First-principles data

According to rVV10, Pd2InTe in P-6m2 has a volume of 22 Å³ per atom.

At the v2-sregTM level, Au6CuAl2 in C2/m ((001) plane strained biaxially by +3.6%) shows a density of states within about 0.2 eV of the Fermi level of 0.305 states/eV per atom.